{"formula": "Ba8Sr2Zn", "sg": "No. 71", "xc": "r2SCAN meta-GGA", "ρλ along the worst axis [×10⁻¹⁶ Ω m²]": 146, "current spin polarisation P [%]": -30}